Simulation summary

When an O atom (bonded to 1 In and 3 Ga; to 1 In and 2 Ga without the defect; 3.62 Å from the defect) at interstitial H (charge -1; as a hydroxyl; nearest metals Zn at 2.5 Å, In at 2.6 Å, In at 2.7 Å, In at 2.7 Å and In at 2.7 Å) in amorphous InGaZnO4 (cooled at 3 K/ps) is calculated with r²SCAN (remark: not checked against measurements; a learned potential made the glass; metals trap two of the electrons, and in HSE06 such forms are almost never as stable as charge +1; includes a lasting rearrangement of the glass; without the cell's charged background, about 0.2 eV higher per unit of positive charge; with the core hole its sign may differ), the initial-state chemical shift of the O 1s binding energy from its mean in the defect-free film is 0.27 eV and the O 1s binding energy shift without final-state effects, relative to the same atom in the absence of the defect is 0.07 eV. We ran ωB97M-V/SMD//B3LYP-D4 on the aqueous oxidation of the Si-Si bond of SiH(OSiH3)2-SiH3 (a cluster model of silicon's native oxide) by H2SO5 (3 extra explicit water molecules, etchant 1 M with components pre-complexed, non-lowest alternative, multi-step oxidation) (remark: this method missed its lab check) and found that its ΔG‡ at 25 °C (maximum rise in G from the reactants or any prior minimum) is 105.5 kJ mol⁻¹. We ran r²SCAN on an O atom (bonded to 2 Ga and 1 Zn at 1.84 to 1.96 Å) in amorphous Ga-Zn oxide (Ga:Zn = 2:1) (defect-free, quenched sample 4) (remark: such values missed their lab check; a learned potential made the glass) and found that its ¹⁷O quadrupole coupling C_Q (eQV_zz/h) is 6.25 MHz and its asymmetry parameter of the nuclear quadrupole interaction is 0.33. We ran LAK ΔSCF on r2SCAN geometries on an O atom (bonded to 1 Si at 1.65 Å, 2 Hf at 2.35 to 2.54 Å and 1 Zr at 2.40 Å; bonded to the added Si; 4.1 Å into the orthorhombic Hf0.5Zr0.5O2 from the electrode's outer plane that the polarization points towards) at Si on Zr's site (3.5 Å into the orthorhombic Hf0.5Zr0.5O2 from the electrode's outer plane that the polarization points towards) in a stack of orthorhombic Hf0.5Zr0.5O2 between W(001) electrodes with 6.0 more O per nm² (remark: atoms' shifts narrowly missed their lab check; one small model of the interface; the stack has a lower, rebuilt form; atoms move off their sites; the shift's zero is unsure by a few tenths of an eV) and found that its chemical shift of the O 1s line relative to its mean in defect-free orthorhombic Hf<sub>0.5</sub>Zr<sub>0.5</sub>O<sub>2</sub> 3 to 5.5 Å from the metal is 1.80 eV. We ran r²SCAN on an O atom (bonded to 2 In and 1 Ga; to 3 In and 1 Ga without the defect; 2.69 Å from the defect) at an O vacancy (charge 0; the missing O was bonded to 2 In and 1 Ga; nearest metals In at 1.6 Å, Ga at 1.7 Å, In at 2.4 Å, Zn at 3.3 Å and In at 3.6 Å) in a-In–Ga–Zn–O with cation ratio In:Ga:Zn = 5:1:6 (remark: not checked against measurements; a learned potential made the glass; it may ionize in a larger cell; with the core hole its sign may differ) and found that its initial-state chemical shift of the O 1s binding energy from its mean in the defect-free film is -0.54 eV and its O 1s binding energy shift without final-state effects, relative to the same atom in the absence of the defect is -0.23 eV. We ran PBEsol at r2SCAN's lattice on a complex of H at an interstitial site and a Sn-site vacancy in alpha-stannous oxide [P4/nmm] (charge -1, C1 but nearly Cs symmetry, local vibrational mode: the 3rd highest of 3, a bend or wag of H across its bond to O) and found that its vibrational frequency in the harmonic approximation is 666 cm⁻¹. We ran RPBE on r2SCAN geometries on Ta on Ir's site in IrSi [Pnma] (rich limits set by the pure elements or spontaneous vacancies, ignoring other compounds) (remark: not checked against measurements) and found that its solution energy of Ta under Ir-rich conditions, relative to bulk Ta is 0.73 eV and its solution energy of Ta under Si-rich conditions, relative to bulk Ta is -0.59 eV. We ran PBEsol on HSE06 geometries on interstitial Ti in diamond cubic Si [Fd-3m] (charge 0, spin 1, about C3v symmetry, nucleus: Si with 4 Si at 2.33 to 2.44 Å and 1 Ti at 2.43 Å, 2.43 Å from the atom with the most spin) (remark: the ground state is unsure) and found that its Voronoi atomic spin population ρ is 0.035 electrons. When an O atom (bonded to 4 In; 3.67 Å from the defect) at an O vacancy (charge 0; the missing O was bonded to 1 In and 2 Zn; nearest metals Zn at 1.2 Å, In at 1.8 Å, Zn at 2.5 Å, Zn at 3.3 Å and Zn at 3.3 Å) in amorphous In-Ga-Zn oxide (In:Ga:Zn = 2:1:3) is calculated with r²SCAN (remark: such values missed their lab check; a learned potential made the glass), the ¹⁷O quadrupole coupling C_Q (eQV_zz/h) is -3.45 MHz and the asymmetry parameter of the nuclear quadrupole interaction is 0.56. We ran harmonic transition-state theory on RPBE//rev-vdW-DF2 on the reaction IrCp(CO)2* → Ir(CO)2* + (Cp)* on Ir(211) precovered with 5.5 H per nm² (slab area 1.82 × 10⁻¹⁴ cm² per cell) (remark: an adsorbate's ring lies on the surface, and has nearly left its metal; the saddle is mainly another motion than the bond's breaking; may be too fast, as any rise to the separated fragments isn't counted) and found that its base-10 logarithm of the forward reaction rate constant in s⁻¹ at 200 °C is 12.3, its base-10 logarithm of the forward reaction rate constant in s⁻¹ at 300 °C is 12.5 and its base-10 logarithm of the forward reaction rate constant in s⁻¹ at 400 °C is 12.6. When the band of the Si-O stretch of OH bonded to Si (the higher in wavenumber of 2 such; one mode per cell) at the reacting site before the step O-H* + O-HfBr3* → (O)2HfBr2* + HBr (earlier: HfBr4 binds at O-H and loses Br as HBr) on a-SiO<sub>2</sub> (4.1 OH/nm²) (computational cell 1.5 nm² in area) is calculated with rev-vdW-DF2 (remark: not checked against measurements; one small patch, and a learned potential made the glass), the I<sub>IR</sub> per cell (E ⊥ surface) is 23 km/mol. When Cl diffusion along the coincidence interface of Cu(111) with Ta-terminated rock-salt TaN(111) (13:9 surface unit cells, twist angle 13.9°, in-plane strain in TaN of -2.3% and -2.3%) is calculated with r²SCAN (remark: this method missed its lab check; an idealized interface), the segregation energy referenced to the solute's lowest-energy site in bulk Cu (negative values favor segregation) is -1.03 eV.